Computed values

When a neutral missing Ge atom (v_Ge) (site 3 of 5) in monoclinic ordered Si₀.₅Ge₂.₅N₄ (space group Pm) (28-atom cell) is calculated with r2SCAN+rVV10, the net spin moment of the cell is 4 μB and the largest spin moment on one atom is 0.648 μB.
We ran PW91 on a neutral missing C atom (v_C) in rhombohedral C1 Sc2 Se1 (space group R3m) (28-atom cell) and found that its net spin moment of the cell is 2 μB and its largest spin moment on one atom is 0.505 μB.
When P replacing Se (P_Se) in trigonal S5 Se1 Sn2 Zr1 (space group P3m1) (1 in 4) is calculated with r2SCAN+D3(BJ)-ATM (remark: doubtful: the moment doesn't fit the electron count, so bands are partly filled on this k-mesh), the net spin moment of the cell is 0.778 μB and the largest spin moment on one atom is 0.243 μB.
We ran LDA on a neutral missing Ge atom (v_Ge) (site 2 of 2) in tetragonal ordered Hf₀.₅Zr₀.₅GeO₄ (space group I-4) (24-atom cell) and found that its net spin moment of the cell is 3.999 μB and its largest spin moment on one atom is 0.569 μB.
We ran revTPSS on a neutral missing Mg atom (v_Mg) (site 2 of 2) in tetragonal ordered MgGe₀.₅Si₀.₅N₂ (space group I-4) (40-atom cell) and found that its net spin moment of the cell is 2 μB and its largest spin moment on one atom is 0.278 μB.
We ran GGA-PBEsol on a neutral Mn antisite on the Cd site (Mn_Cd) in monoclinic Cd1 Mn1 Se2 (space group C2/m) (32-atom cell) and found that its net spin moment of the cell is 4.999 μB and its largest spin moment on one atom is 4.177 μB.
When Cd replacing In (Cd_In) in trigonal Al1 Ga1 In1 P3 (space group P3m1) (1 in 4) is calculated with GGA-PBE (remark: doubtful: the moment doesn't fit the electron count, so bands are partly filled on this k-mesh), the net spin moment of the cell is 0.552 μB and the largest spin moment on one atom is 0.068 μB.
When a neutral Li interstitial in M'-YTaO4 (space group P2/c) (24-atom cell) is calculated with rSCAN, the net spin moment of the cell is 1.001 μB and the largest spin moment on one atom is 0.401 μB.
When a neutral missing Cu atom (v_Cu) (site 2 of 2) in orthorhombic ordered CuIn₀.₅Ga₀.₅O₂ (space group Pmma) (32-atom cell) is calculated with r²SCAN, the net spin moment of the cell is 1 μB and the largest spin moment on one atom is 0.170 μB.
When N replacing O (N_O) (next to 2 Sn) in tetragonal Ba2 O6 Sn1 Zr1 (space group P4/mmm) (16.7% N) is calculated with GGA-PBEsol, the net spin moment of the cell is 1 μB and the largest spin moment on one atom is 0.546 μB.
We ran GGA-PBEsol on a neutral Te vacancy (next to 1 Cd and 3 Mn) in CdMnTe2 (space group Cm) (32-atom cell) and found that its net spin moment of the cell is 0.000 μB and its largest spin moment on one atom is 4.215 μB.
When Zr substituting for Ta in Ta2O5 (space group Cmmm) (25% Zr) is calculated with GGA-PBEsol (remark: doubtful), the net spin moment of the cell is 0.932 μB.